formula  symmetry  theory  result  experimental value
LiOSr  P4/nmm, #129  DFT-r2SCAN  bulk elastic modulus 49 GPa  -
zinc-blende SZn  -  DFT-HSE06  calculated electronic band gap 3.37 eV  band gap = 3.54 eV (zincblende, 300 K, direct)
Cs4CoTiO6  C2/m  r2SCAN+U  bulk elastic modulus 31 GPa  -
Cs$_{2}$NaNi$_{3}$RhTe$_{6}$  R$\bar{3}$m, #166  DFT-HSE06  calculated electronic band gap 1.07 eV  -